According to PBE, a nanosheet of molybdenum diselenide (-1% in-plane biaxial strain) has an ionization energy of 5.27 eV.
At the HSE06@PBE level, zirconium tetrachloride [P2/c] (at 4 GPa) shows a calculated band gap E_g of 4.70 eV.
According to PBE, PtSiCSn [R3m] has an electronic density of states near the Fermi level (within about 0.2 eV) of 0.288 states/eV per atom.
According to HSE03, Ti4LaSr2NaO12 [P-42m] has a calculated band gap E_g of 3.05 eV.
According to PBEsol, PbCdSeTe [R3m] has an E_f of -0.29 eV/atom.
When Bi2Te3 (R-3m) is measured, the band gap is 0.13 eV (trigonal). At the HSE06 level, bismuth telluride [R-3m] shows a calculated band gap E_g of 0.56 eV.
At the LDA level, beryllium chloride [Ibam] (at the lattice parameters of BeBr2) shows an electron effective mass of 0.36 m_0.
In the lab, unstrained KTa0.5Nb0.5O3 (alloy) shows a band gap of 3.6 eV. According to AM05, K2TaNbO6 [Fm-3m] (-2.4% biaxial strain in the (001) plane) has a calculated band gap E_g of 1.80 eV.